DFT results

We ran r²SCAN on orthorhombic NbTlB in #63 and found that its atomic volume is 16.8 Å3/atom.
We ran r²SCAN on D019 YAl3 in P63/mmc and found that its atomic volume is 19.6 Å3/atom.
When Zr4Ta4N11 in C2/m is calculated with r²SCAN, the atomic volume is 14.2 Å3/atom.
We ran r2SCAN+rVV10 on monoclinic Bi3AsTe3 in #11 and found that its atomic volume is 33.4 Å3/atom.
When rhombohedral Hf3C2As2 in #166 is calculated with GGA-PBEsol, the atomic volume is 14.9 Å3/atom.
We ran r²SCAN on orthorhombic BeWN2 in #58 and found that its atomic volume is 8.9 Å3/atom.
When triclinic AgBe6Au11O24 in #2 is calculated with r2SCAN+rVV10, the atomic volume is 12.0 Å3/atom.
When tetragonal Li3Cd2Zn2NbS8 in #81 is calculated with r²SCAN, the atomic volume is 22.1 Å3/atom.